Calculated properties

* Ni<sub>7</sub>Si (P-6m2): DFT (PBEsol) (remark: without LO-TO splitting) highest optical phonon frequency at Γ 328 cm⁻¹
* Cu5Cd2Al (I4/mmm): MACE-MPA-0 (machine-learned potential) (remark: without LO-TO splitting) highest optical phonon frequency at Γ 285 cm⁻¹